{"compound": "RbCeNiF6", "space_group": "P-31c", "method": "DFT-HSE06", "maximum magnitude of the atomic-sphere moment μ(Ni) [μB]": 1.76, "maximum magnitude of the atomic-sphere moment μ(Ce) [μB]": 0.94}